At the BEEF-vdW (VASP) level, oxygen on the Re(0001)-supported Ru monolayer following 30 L O₂ exposure at 400 K shows a ΔE_ads for the last O atoms to adsorb of -1.82 eV and an average O adsorption energy of -2.38 eV.
At the HSE06+SOC level, C for Ge in plane 1 (site 3, with 4 Ti, 2 Ge and 1 Si as neighbours) at a contact of amorphous Ti0.50(Si,Ge)0.50 on Si0.5Ge0.5, sample 4 shows an E_seg relative to the bulk of -0.33 eV and an electron Schottky barrier shift Δφ_Bn of 0.005 eV.
At the HSE06 (VASP, free layers: 2, layers: 4) level, the O/Fe(1 ML)/Co/Fe(110) system subjected to +3% strain shows an E_ads(O) at 1/4 ML of -3.89 eV and a work function change at 1/4 ML of 0.12 eV.
According to LDA (CP2K, on a learned potential's structure), Cu Σ7(123) GB + V_Cu (loose site) + V_Cu (tight site) has a specific GB resistivity γ of 0.156 fΩ m².
At the DFT-r2SCAN level, substitutional Se on the Si site (site 1, 3 Ge and 1 Si neighbors) in the film of an amorphous Ti₀.₅₀(Si,Ge)0.50 contact on Si₀.₅Ge₀.₅ (wide sample 6) shows a volume change on adding the dopant of 10.3 Å^3, a remaining energy difference once the dopant is removed of 0.00031 eV and an unsigned residual change in volume following dopant removal of 0.33 Å^3.
According to DFT-r2SCAN, the C-doped Ir Σ19(331) grain boundary (interstitial site 1) has an excess volume V_ex of 0.803 Å and a specific GB resistivity γ of 0.816 fΩ m².
According to r²SCAN (VASP, relaxed, cells: 2), substitutional P on Si site 1 of plane 3, with 4 Si nearest neighbors, in sample 2 of an amorphous Ti₀.₃₃Si₀.₆₇ contact to Si has an E_seg relative to the bulk of -0.75 eV, an electron Schottky barrier shift Δφ_Bn of -0.573 eV and a volume change on adding the dopant of -0.702 Å^3.
According to LDA (CP2K, on a learned potential's structure, grid ry: 600, mesh ang: 28, transmission mesh ang: 130), a Σ9(114) grain boundary in Cu with substitutional O at the tight site has a specific GB resistivity γ of 0.501 fΩ m².
At the the mean of r²SCAN and BEEF-vdW level, oxygen on the Ru(0001)-supported Pt monolayer following 100 L O₂ exposure at 300 K shows a ΔE_ads for the last O atoms to adsorb of -0.37 eV and an average O adsorption energy of -0.31 eV.
According to the mean of r²SCAN and BEEF-vdW, the monolayer Nb/Ta(110) surface with adsorbed oxygen has an E_ads(O) at 1/4 ML of -4.76 eV, an incremental adsorption energy of O from 1/4 to 1/2 ML coverage of -4.63 eV and a swap energy of the two topmost layers of the oxygen-covered surface of 0.12 eV per atom.
According to r²SCAN (CP2K, on a learned potential's structure, mesh ang: 28, transmission mesh ang: 130), a Ru (10-12) grain boundary with interstitial C at site 1 and substitutional O at the loose site has a specific GB resistivity γ of 1.029 fΩ m².
At the DFT-r2SCAN level, a Σ9(221) grain boundary in Cu with C in hole 1 and C in hole 3 and O for its roomy atom and S for its tight atom shows a segregation energy normalized by the number of defects of -0.64 eV, a GB energy of -1.26 J m⁻², an excess volume V_ex of 2.32 Å and a specific GB resistivity γ of 1.811 fΩ m².
According to DFT-r2SCAN, the Cu Σ11(113) grain boundary with C at interstitial site 1, C substituted at the loose site and S substituted at the tight site in a 3-fold supercell has a segregation energy normalized by the number of defects of -0.75 eV, a GB energy of -0.77 J m⁻², an excess volume V_ex of 1.09 Å and a specific GB resistivity γ of 1.048 fΩ m².
At the r²SCAN (our DFT code, four layers) level, O-covered Pt(111) under a strain of +1% shows an E_ads(O) at 1/4 ML of -1.33 eV and a work function change at 1/4 ML of 0.11 eV.
At the kinetic Monte Carlo on the mean of r²SCAN and BEEF-vdW level, chemisorbed oxygen on Ni(111) dosed at 350 K with 3 L of O₂ shows an oxygen coverage of 0.23 ML.
According to PET-MAD (a learned potential), Pb hopping along Si¹⁺-O-Si⁴⁺ at a Si(110)/SiO2 interface, model A (across 28: Si-O-Si 150°) has a net energy change on hopping of 1.25 eV.
According to r²SCAN (VASP, on a learned potential's structure, cutoff ev: 450, mesh ang: 32), a Σ3(112) grain boundary in Cu with C at interstitial sites 1 and 2 has a segregation energy normalized by the number of defects of -0.18 eV and a GB energy of 0.3 J m⁻².
According to HSE06+SOC, Sn for Si in plane 4 (site 1, with 4 Si as neighbours) at a contact of amorphous Mo0.33Si0.67 on Si, sample 3 has an E_seg relative to the bulk of 0.32 eV and an electron Schottky barrier shift Δφ_Bn of -0.062 eV.
According to r²SCAN (VASP, relaxed, force limit: 0.015), one oxygen atom moving along the Si⁰–Si⁺¹–O pathway (entry 21, with a 2.38 Å Si–Si bond and a 127° Si–O–Si angle) at the model E interface between (111) silicon and SiO₂ at -1.5% strain and charge +1 has a net energy change on hopping of 5.32 eV.
At the r²SCAN (our DFT code) level, a Σ9(221) grain boundary in Co with S at interstitial site 1 and F at the tight substitutional site in a 2-fold supercell shows a specific GB resistivity γ of 1.081 fΩ m².
At the kinetic Monte Carlo on the mean of r²SCAN and BEEF-vdW level, oxygen on a monolayer of Pd on Au(111), after 10 L of O2 at 450 K shows an oxygen coverage of 0.15 ML.
According to DFT-r2SCAN, a (10-14) GB in Ru (configuration 2) with interstitial O at site 2 has a segregation energy normalized by the number of defects of -2.35 eV, a GB energy of 0.55 J m⁻², an excess volume V_ex of 0.398 Å and a specific GB resistivity γ of 0.58 fΩ m².
According to HSE06 (our DFT code, on a learned potential's structure, mesh ang: 24), a (21-30) GB in Ru (configuration 2) with interstitial C at site 1 has a segregation energy normalized by the number of defects of -1.55 eV.
According to r²SCAN (VASP, relaxed), wide sample 9 of the Si/amorphous Ti₀.₅₀Si₀.₅₀ junction with Si replaced by S at site 8 of the film (coordination shell of 5 Ti and 3 Si) has an E_seg relative to the bulk of -2.14 eV, an electron Schottky barrier shift Δφ_Bn of 0.01 eV and a volume change on adding the dopant of 8.22 Å^3.
According to DFT-HSE06, B hopping along Si⁴⁺-O-Si⁴⁺ in amorphous SiO2, model G (across 1: Si-O-Si 117°) has a formation energy with the atom's chemical potential taken in crystalline Si of 2.30 eV, a net energy change on hopping of 0.430 eV and a migration barrier height ΔE_m of 1.49 eV.
At the HSE06 (VASP, unrelaxed) level, substitutional B on Si site 2 of plane 5, with 4 Si nearest neighbors, in sample 5 of an amorphous Ti₀.₅₀Si₀.₅₀ contact to Si shows an E_seg relative to the bulk of -0.73 eV and an electron Schottky barrier shift Δφ_Bn of 1.044 eV.
At the DFT-HSE06 level, the phosphorus atom moving along Si(II)-NH-Si(IV), where NH takes the place of O, at a rough interface between (001)-oriented silicon and SiO₂ (across no. 6, Si-O-Si angle of 132 degrees) shows a formation energy with the atom's chemical potential taken in crystalline Si of 1.91 eV, a net energy change on hopping of 0.550 eV and a migration barrier height ΔE_m of 1.68 eV.
At the LDA (VASP, on a learned potential's structure, mesh ang: 32) level, a Σ5(310) grain boundary in Mo with S for its roomy atom, in a 3-fold cell shows a segregation energy normalized by the number of defects of -1.37 eV and a GB energy of 1.34 J m⁻².
According to CCSD(T) (PySCF, basis: def2-TZVPD), Al(NH₂) insertion into H₃Si-NH₂ has an E_bind of the complex of 24.57 kJ/mol.
According to a tunnelling model on HSE06+SOC, sample 13 of Si₀.₅Ge₀.₅ contacted by amorphous Ti₀.₅₀(Si,Ge)0.50 with the Si atom at site 1 of plane 2 (adjacent to 1 Ge and 3 Si) replaced by Ga has a log₁₀ of the contact resistance-area product in Ω·cm² of -9.02.
At the a tunnelling model on HSE06+SOC level, the Si/amorphous Co₀.₅₀Si₀.₅₀ interface (sample 1) with In in place of Si at site 2 of layer 1 (neighboring atoms: 3 Co and 4 Si) shows a log₁₀ of the contact resistance-area product in Ω·cm² of -9.02.
According to r²SCAN (VASP, on a learned potential's structure, cutoff ev: 450, mesh ang: 45, semicore: True), the ruthenium (10-14) grain boundary in its second configuration with the tight site vacant has a segregation energy normalized by the number of defects of -2.29 eV and a GB energy of 2.208 J m⁻².